Q: What does r2SCAN+rVV10 give for Ta(110) slab, initially bare, with Cl surface coverage of 3.3 atoms per square nanometre (0.92 nm² surface cell) (remark: from a provisional projection)?
A: The average back-bond ICOHP to Ta before surface modification (bonds that stay intact, surface Ta that receives 1 added Cl) is -2.38 eV and the final-state average ICOHP of the unbroken back bonds to Ta of surface Ta atoms having 1 added Cl neighbours is -2.28 eV.